Simulation summary

Q: What does LDA give for the URu2Si2(100) surface [I4/mmm] (6.2-Å-thick slab) (remark: not the ground state)?
A: The magnetization M is 0.42 μ_B/atom.

Q: What does vdW-DF-C09 give for V2Cr2GaSe8 [Imm2]?
A: The magnetization M is 0.68 μ_B/atom.

Task: estimate the r²SCAN+rVV10 result for FeIn2Se4 [I-42m].
Answer: magnetization M 0.57 μ_B/atom

Task: estimate the PBEsol result for Nb5Mo4Fe [P4/mmm].
Answer: magnetization M 0.05 μ_B/atom

Q: What does HISS give for the (001) surface of Fe4Pd4Ni [I4/mmm] (3.6 Å film)?
A: The magnetization M is 1.81 μ_B/atom.

Q: What does PBEsol give for the (110) surface of TiNiAl2 [P4/mmm] (4.0 Å film)?
A: The magnetization M is 0.19 μ_B/atom.

Q: What does LDA give for PuOsB4 [Cmmm] (remark: not the ground state)?
A: The magnetization M is 0.73 μ_B/atom.

Q: What does rev-vdW-DF2 give for SrRh2O6 [P-31m]?
A: The magnetization M is 0.23 μ_B/atom.

Q: What does r²SCAN give for a (0001)-oriented film of CoNi2 (~12 Å slab cut parallel to {111} of the cubic parent structure, with Pt occupying the outermost Ni sites)?
A: The magnetization M is 0.94 μ_B/atom.

Task: estimate the r²SCAN result for TiNbVSn [F-43m] (remark: doubtful).
Answer: magnetization M 0.00 μ_B/atom

Q: What does PBEsol give for Hf4Fe [I4/m]?
A: The magnetization M is 0.05 μ_B/atom.

Q: What does TASK give for the MoMnAs(110) surface [F-43m] (11.9-Å-thick slab) (remark: doubtful)?
A: The magnetization M is 0.22 μ_B/atom.

Q: What does PBEsol give for Co5Ni4CuAg2 [Cm]?
A: The magnetization M is 0.88 μ_B/atom.

Q: What does r²SCAN give for the Co2PdNi5(11-20) surface [R3m] (6.3-Å-thick slab)?
A: The magnetization M is 1.00 μ_B/atom.

Q: What does HSE06 give for the Ni7Al(100) surface [I4/mmm] (8.7-Å-thick slab) (remark: doubtful: the cells may be in different spin or electronic states, so their differences needn't come from the stated change)?
A: The magnetization M is 0.68 μ_B/atom.

Task: estimate the r²SCAN result for the Nb2Mn3Al(10-10) surface [P6_3/mmc] (8.3-Å-thick slab) (remark: doubtful).
Answer: magnetization M 0.63 μ_B/atom

Task: estimate the optB88-vdW result for the Co2PtNiCu4(11-20) surface [P3m1] (3.8-Å-thick slab).
Answer: magnetization M 0.54 μ_B/atom

Q: What does r²SCAN give for the double perovskite La2ZnIrO6(010) surface (5.7-Å-thick slab)?
A: The magnetization M is 0.10 μ_B/atom.

Q: What does HLE17 give for a 2D slab of MnIrCl6 [C2] (2-layer stack)?
A: The magnetization M is 0.50 μ_B/atom.

Task: estimate the SCAN+rVV10 result for HfZr2TiMo2O12 [P1].
Answer: magnetization M 0.22 μ_B/atom

Q: What does PBEsol give for a (010)-oriented film of W2MoVO8 (~10 Å thick, indexed on the ordered crystal's axes, outermost O replaced by Se) (remark: doubtful)?
A: The magnetization M is 0.00 μ_B/atom.

Q: What does r²SCAN give for Sr4TiRuO8 [Cmmm]?
A: The magnetization M is 0.14 μ_B/atom.

Q: What does r²SCAN give for the V3Cr2Al2(11-20) surface [R-3m] (10.5-Å-thick slab) (remark: doubtful)?
A: The magnetization M is 0.10 μ_B/atom.

Task: estimate the LDA result for Mn2Fe3Ge3 [R-3m].
Answer: magnetization M 0.27 μ_B/atom

Task: estimate the PBEsol result for titanium difluoride [Fm-3m].
Answer: magnetization M 0.67 μ_B/atom

Q: What does LDA give for Mn4Al3Zn [Im-3m]?
A: The magnetization M is 1.00 μ_B/atom.

Task: estimate the HSE06 result for the Sc2Co3Al(10-10) surface [P6_3/mmc] (13.0-Å-thick slab).
Answer: magnetization M 0.66 μ_B/atom

Q: What does PBEsol give for the LaRuFeSi2(100) surface [I-4m2] (8.2-Å-thick slab)?
A: The magnetization M is 0.24 μ_B/atom.

Q: What does HSE06 give for Rb2CdNiF6 [Fm-3m] (remark: not the ground state)?
A: The magnetization M is 0.20 μ_B/atom.

Task: estimate the HSE06 result for the TiVZn4(110) surface [P4/mmm] (3.8-Å-thick slab).
Answer: magnetization M 0.40 μ_B/atom

Q: What does WC give for a (110)-oriented film of MgMnRhPt (with a thickness of about 9 Å)?
A: The magnetization M is 1.09 μ_B/atom.

Q: What does HISS give for Cs2InCrI5Cl [I4mm] (remark: not the ground state)?
A: The magnetization M is 0.30 μ_B/atom.